At the DFT (PBEsol) level, Ni_{In} in zinc-blende InP (space group F-43m) (charge state -1, 2 unpaired electrons) (remark: its small supercell probably lowers the symmetry; from a small supercell, whose images affect the defect strongly; sensitive to a small gap between the defect's levels) shows a stretching force constant between Ni and P (the 4 nearest P) of 4.6 eV/Å².